First-principles data

[r2SCAN meta-GGA] mercury(II) tellurite (P-1): volume = 15.9 Å3/atom
[r2SCAN meta-GGA] PdIr2F9 (P-1): largest atomic magnetic moment = 1.31 μ_B, magnetisation μ_0M = 0.00 T, energy advantage of parallel spin alignment over the best alternative arrangement = -10 meV per magnetic atom
[r²SCAN+U] Gd2W3O12 (Pbcn): calculated E_P at the smallest direct gap = 0.23 eV, calculated offset of the absorption edge above E_g = 0.05 eV, birefringence value (Δn) at λ = 589 nm = 0.007, index of refraction n for 589 nm light = 1.80
[r²SCAN+rVV10] Hf1 Mg1 N2 (R-3m): shear modulus G = 148 GPa, elastic modulus = 356 GPa
[r2SCAN meta-GGA] Ag1 B1 Hg2 S4 (I-4): formation energy per atom = -0.26 eV per atom
[r2SCAN meta-GGA] K4P2O7 (P63/mmc): calculated density = 2.44 g/cm³, formation energy with respect to competing phases = 24 meV per atom, energy of cohesion = 4.73 eV per atom [observed: K4P2O7 (phase not stated): density = 2.33 g/cm³]
[r2SCAN meta-GGA] MgAl2GeN4 (Pmn21): calculated density = 3.89 g/cm³, formation energy with respect to competing phases = 5 meV per atom, energy of cohesion = 5.17 eV per atom
[r²SCAN+rVV10] Ag2 La1 Sb2 (P4/nmm): calculated density = 7.88 g/cm³, formation energy with respect to competing phases = 200 meV per atom, energy of cohesion = 3.72 eV per atom, density of states at the Fermi level = 0.26 per eV per atom